DFT results

We ran optB88-vdW//rev-vdW-DF2 on Ni(NO) adsorbed on Ni-terminated δ-Ni2Si(100) (axes b < a < c) (remark: the same calculation in rev-vdW-DF2 missed its lab check) and found that its formation energy (against Ni(s), NH3(g), H2O(g) and H2(g)) is 1.95 eV.
We ran DD-PBE0 on self-trapped holes (a peroxide at charge +2) in amorphous InGaZnO4 of low density (4.75 g/cm³) (on atoms within a few Å of an O site at the top of the valence band, originally bonded to Zn at 1.91 Å, Zn at 1.98 Å, In at 2.06 Å, Fermi level at the conduction band minimum, against the perfect film) (remark: a learned potential made the glass; not checked against measurements, and a related check on crystals missed; one site in one model) and found that its formation energy (charge +2) is 5.29 eV.
We ran optB88-vdW//rev-vdW-DF2 on CCHCHCCHO/Ir(111) (remark: the same calculation in rev-vdW-DF2 missed its lab check) and found that its formation energy (against CH4(g), H2O(g) and H2(g)) is 5.35 eV.
We ran RPBE//rev-vdW-DF2 on Ru(cyclo[CH2CHCHCHCHCH])(CO)3 adsorbed on Ru(0001) precovered with 7.5 CO per nm² (1.59 nm² cell) (remark: the same calculation in rev-vdW-DF2 missed its lab check on clean surfaces) and found that its formation energy (against Ru(s), CH4(g), H2O(g) and H2(g)) is 14.33 eV.
When CH3C(CH)CH adsorbed on Mo(321) is calculated with r2SCAN+rVV10//rev-vdW-DF2 (remark: the same calculation in rev-vdW-DF2 missed its lab check), the formation energy (against CH4(g) and H2(g)) is 2.26 eV.
We ran RPBE//rev-vdW-DF2 on COOH on Si-terminated TaSi<sub>2</sub>(10-12) (remark: the same calculation in rev-vdW-DF2 missed its lab check) and found that its formation energy (against H2O(g), CH4(g) and H2(g)) is 2.01 eV.
When SiF<sub>3</sub>/Rh(111) is calculated with r2SCAN+rVV10//rev-vdW-DF2 (remark: the same calculation in rev-vdW-DF2 missed its lab check; the slab's lower magnetic state isn't used), the formation energy (against HF(g), SiH4(g) and H2(g)) is -5.43 eV.
We ran HSE06 on interstitial hydrogen in amorphous indium zinc oxide (In:Zn = 1:3) (mean across 5 OH sites, each with 2 In and 1 Zn next to its O, Fermi level at the bottom of the conduction band, with respect to ½H<sub>2</sub>) (remark: a learned potential made the glass; not checked against measurements) and found that its formation energy (charge +1) is -0.71 eV.